Calculated properties

When La on GaAs(001) is calculated with r²SCAN with HSE06 band edges (remark: this method failed a lab check: a barrier's change between two contacts on one III–V crystal; this method failed a lab check: a barrier's change between two nitrides or other such compounds on Si or Ge), the electron barrier is 0.418 eV and the hole barrier is 0.807 eV.